Calculated properties

The etch step (*Si)2(*SiCl)SiCl + CF2(g) → (*Si)2SiCl-CF2-*SiCl (CF2 inserting into the Si-Si dimer bond) on Cl-Si(100) surface (2×1, 1 Cl on each dimer atom) (1.18 nm² cell) was studied in r²SCAN+rVV10, where its shift in the out-of-plane dipole per cell relative to the pre-step surface (positive toward vacuum, after reaction and loss of any volatile product) equals -0.09 e Å.